Calculated properties

formula  symmetry  system  functional  remark  formation energy relative to that of C's most stable site (extreme Ti-rich limit, where a native defect costs no energy) [eV]  formation energy relative to that of C's most stable site (extreme Si-rich limit, where a native defect costs no energy) [eV]  formation energy relative to that of C's most stable site (chemical potentials midway between their two extremes) [eV]
TiSi2  Fddd  interstitial C next to a vacancy of Ti, in a hole beside the vacant site, with a the shortest axis and c the longest  PBEsol  not checked against measurements  3.68  0.15  1.92